Calculated properties

crystal; case; method; remark; result
bcc Mo Σ3 (111)[1-10] symmetric tilt grain boundary containing Hf solute; solute concentration at the boundary of 1 atom/0.69 nm²; DFT-r2SCAN; not checked against measurements; E_seg^FS (substitutional site in bulk Mo → most stable site on either fracture surface, negative = bound) -0.58 eV
Ag at the coincidence interface of Mo(110) with O-terminated α-quartz SiO2(0001); one solute atom per 1.19 nm², matched at 17:6 surface cells, rotated by 4.7°, SiO2 strained by -0.9% and -4.3%; DFT-r2SCAN; "not checked against measurements; an idealized interface, with no sites tried inside the SiO2; the partner has distorted; the conductor would break within itself first; the fracture surfaces are metastable; the bare oxygen-rich face may have a lower form"; solute free-surface segregation energy, Mo fracture surface vs bulk Mo substitutional site (negative if favourable) -3.21 eV